{"compound": "HfS4Sn2", "space_group": "C2/m", "method": "TASK", "calculated Eg,dir^TASK − Eg,fund^TASK [eV]": 0.02}
{"compound": "Ag2AsIn3S4", "space_group": "Cmc2_1", "method": "TASK", "calculated Eg,dir^TASK − Eg,fund^TASK [eV]": 0.00}
{"compound": "Hf2S6Ti", "space_group": "C2/m", "method": "TASK", "calculated Eg,dir^TASK − Eg,fund^TASK [eV]": 0.09}
{"compound": "boron nitride (BN)", "space_group": "F-43m", "method": "TASK", "calculated Eg,dir^TASK − Eg,fund^TASK [eV]": 4.91}
{"compound": "Li4Al3NbO8", "space_group": "P63/mmc", "method": "TASK", "calculated Eg,dir^TASK − Eg,fund^TASK [eV]": 0.00}
{"compound": "germanium selenide (GeSe)", "space_group": "P6_3mc", "method": "TASK", "calculated Eg,dir^TASK − Eg,fund^TASK [eV]": 0.93}
{"compound": "Ag2Cd2GaAsTe6", "space_group": "Cm", "method": "TASK", "calculated Eg,dir^TASK − Eg,fund^TASK [eV]": 0.01}
{"compound": "InPS4", "space_group": "I-4", "method": "TASK", "calculated Eg,dir^TASK − Eg,fund^TASK [eV]": 0.00}
{"compound": "cubic boron arsenide", "space_group": "F-43m", "method": "TASK", "calculated Eg,dir^TASK − Eg,fund^TASK [eV]": 1.89}
{"compound": "As2GeS4Zn5", "space_group": "P-4m2", "method": "TASK", "calculated Eg,dir^TASK − Eg,fund^TASK [eV]": 0.00}
{"compound": "AgInSe4Si", "space_group": "I-4", "method": "TASK", "calculated Eg,dir^TASK − Eg,fund^TASK [eV]": 0.07}
{"compound": "tin monoxide (SnO)", "space_group": "P2_13", "method": "TASK", "calculated Eg,dir^TASK − Eg,fund^TASK [eV]": 0.02}
{"compound": "ScAlBr6", "space_group": "R3", "method": "TASK", "calculated Eg,dir^TASK − Eg,fund^TASK [eV]": 0.06}
{"compound": "As4CdGa4S", "space_group": "R3m", "method": "TASK", "calculated Eg,dir^TASK − Eg,fund^TASK [eV]": 0.00}
{"compound": "CdGeLi3P3", "space_group": "Cc", "method": "TASK", "calculated Eg,dir^TASK − Eg,fund^TASK [eV]": 0.24}
{"compound": "AgBaLaO2", "space_group": "Cmcm", "method": "TASK", "calculated Eg,dir^TASK − Eg,fund^TASK [eV]": 0.39}